PbCr7O12 in R-3, rhombohedral by r2SCAN meta-GGA → largest spin moment on one atom 2.970 μB